DFT results

Crystal & Symmetry & System & Theory & Remark & Result \\
\hline
Cd$_2$B & P$\bar{3}$m1, trigonal & at the lattice parameters of Mg$_2$B & r2SCAN+SOC & - & density of states within about 0.2 eV of the Fermi level 0.281 states/eV per atom \\
InGa$_2$N$_2$As & P3m1, trigonal & ε$_{biax}$ = +1.2% in the (10$\bar{1}$0) plane & DFT-HSE06 & - & density of states within about 0.2 eV of the Fermi level 0.067 states/eV per atom; energy relative to the unstrained cell 2.598 meV/atom; mean in-plane stress, positive in tension 2.334 GPa \\
HfZrMoRh & P4mm & at 6 GPa & DFT (LDA) & - & density of states within about 0.2 eV of the Fermi level 0.808 states/eV per atom; mean Fermi velocity 3.458 10⁵ m/s \\
GaPd$_2$Cu & Fm$\bar{3}$m, cubic & - & PBEsol+SOC & - & density of states within about 0.2 eV of the Fermi level 0.440 states/eV per atom \\
V$_6$CO$_2$ & P$\bar{3}$1m, trigonal & at the lattice parameters of Ti$_6$CO$_2$ & PBEsol+U & - & density of states within about 0.2 eV of the Fermi level 0.876 states/eV per atom \\
Sc$_3$Rh$_3$Ge$_2$Si & P$\bar{6}$2m, hexagonal & - & DFT-r2SCAN & - & density of states within about 0.2 eV of the Fermi level 0.355 states/eV per atom \\
LaY$_2$NC$_2$ & P$\bar{3}$m1, trigonal & ε$_{biax}$ = +2% in the (0001) plane & r2SCAN+SOC & - & density of states within about 0.2 eV of the Fermi level 1.072 states/eV per atom; energy relative to the unstrained cell 10.07 meV/atom; mean in-plane stress, positive in tension 4.475 GPa \\
Y$_2$CoPtB & P4/mmm, tetragonal & ε$_{biax}$ = +3% in the (110) plane & BLYP & - & density of states within about 0.2 eV of the Fermi level 0.728 states/eV per atom; energy relative to the unstrained cell 20.09 meV/atom; mean in-plane stress, positive in tension 5.387 GPa \\
CaO$_2$ & I4$_1$/amd, tetragonal & - & DFT-r2SCAN & doubtful & density of states within about 0.2 eV of the Fermi level 0.054 states/eV per atom \\
La$_3$Zn$_2$Sn & P4/mmm, tetragonal & at the lattice parameters of La$_3$Zn$_2$Al & HSE03 & - & density of states within about 0.2 eV of the Fermi level 0.748 states/eV per atom \\
Sn$_2$GePb$_5$ & Pm, monoclinic & ε$_{biax}$ = +1.5% in the (001) plane & HSE03 & - & density of states within about 0.2 eV of the Fermi level 0.156 states/eV per atom; energy relative to the unstrained cell 3.539 meV/atom; mean in-plane stress, positive in tension 1.002 GPa \\
YCoSi$_2$ & Cmcm, orthorhombic & at the lattice parameters of LaCoSi$_2$ & MS1 & - & density of states within about 0.2 eV of the Fermi level 0.395 states/eV per atom; spin polarisation near the Fermi level 22.25 %; largest spin moment on one atom 0.711 μB \\